CuPS3 (C2/m)
functional: DFT-r2SCAN
energy above hull: 65 meV/atom
cohesive energy: 3.47 eV/atom
density: 2.95 g/cm³

h-MgO (P63/mmc)
functional: r2SCAN with spin–orbit coupling
r2SCAN gap with the coupling: 4.09 eV
experiment: MgO (rock salt, Fm-3m): band gap 7.7 eV

BaAgScS3 (Pnma, No. 62)
functional: DFT-r2SCAN
mean Bader basin volume (Ag): 18.1 Å³
mean Bader basin volume (Ba): 26.1 Å³
mean Bader basin volume (Sc): 10.4 Å³
mean Bader basin volume (S): 28.2 Å³

V12Cr (R-3m, No. 166)
functional: r2SCAN with spin–orbit coupling
orbital moments (spins along c, Cr): -0.005 μB
orbital moments (spins along a, Cr): -0.003 μB